Simulation summary

Calculations on MnFePd3Co3 (space group P2/m) (+1.5% biaxial strain parallel to (010)) with PBEsol yield a net magnetization of 1.5 μ_B/atom.
Calculations on NaLiNb2O6 (space group R3) with SevenNet-l3i5 (machine-learned potential) yield an E_f of -2.4 eV per atom.